First-principles data

formula & symmetry & system & method & remark & result \\
\hline
Ca2Cu & Pnma & - & DFT (PBEsol) & - & D(E) averaged from about 0.4 eV below to about 0.4 eV above EF 0.771 states/eV per atom \\
Sc₂InGaN₄(010) & P2₁/m & 7.9 Å film & HSE06 hybrid DFT & - & calculated energy gap 1.62 eV \\
SiP & - & 2D sheet & DFT-LDA & - & enthalpy of formation -0.11 eV atom⁻¹ \\
wurtzite-derived ZnSiN₂(010) & - & 15.8 Å film & PBE+D3(BJ) & - & VBM depth below vacuum 6.03 eV \\
Li2CaSiO4 & I-42m & (100) surface, 7.6 Å film & DFT (PBEsol) & - & specific surface energy 1.11 J/m2 \\
Mg3ZnCd2S3Se3 & P31m & - & SevenNet-l3i5+D3(BJ) (machine-learned potential) & - & arithmetic mean of the Voigt and Reuss shear moduli 15.19 GPa; modulus of elasticity (Hill average) 41.74 GPa; highest phonon frequency at q = 0 for the cell used in the calculation 329.5 1/cm; mixing energy relative to MgCdSSe and MgZnSSe in the P3m1 structure -3.504 meV atom⁻¹; Poisson's ratio (Voigt–Reuss–Hill average) 0.374; polycrystalline longitudinal elastic wave velocity vl 4.371 km s⁻¹ \\
L12 Zr₃Al(111) & - & 10.1 Å film & MACE-MPA-0 (machine-learned potential) & - & specific surface energy 1.55 J/m2 \\
TaMoS₂Te₂ & P6̄m2 & Se(S), 1 in 8 & DFT-LDA & - & D(E) averaged from about 0.4 eV below to about 0.4 eV above EF 0.471 states/eV per atom \\
GeP & C2/m & 2D sheet, 2 layers & PBE+D3(BJ) & - & VBM depth below vacuum 4.92 eV \\
ZrSiSe & P4/nmm & (100) surface, 9.0 Å film & DFT (PBEsol) & - & specific surface energy 1.76 J/m2 \\
Fe2CoNi & Pmmm & (110) surface, 4.0 Å film & DFT (PBEsol) & - & vacuum work function 4.92 eV \\
h-ScN & P6₃/mmc & - & DFT-LDA & doubtful: the gap is so narrow that the bands may be inverted & conduction-band effective mass 0.31 m_e \\
NbAlMo & P3m1 & - & DFT (PBEsol) & - & mean atomic volume 16.0 Å³/atom \\
CuPt-ordered Al₀.₅Ga₀.₅As(112̄0) & - & 6.1 Å film & WC & - & CBM depth below vacuum 4.83 eV \\
K2S3 & Cmc21 & (100) surface, 7.1 Å film & PBE0@PBE & - & VBM depth below vacuum 5.73 eV \\
BaCO3 & Pnma & (001) surface, 13.3 Å film & PBE+D3(BJ) & - & specific surface energy 0.67 J/m2 \\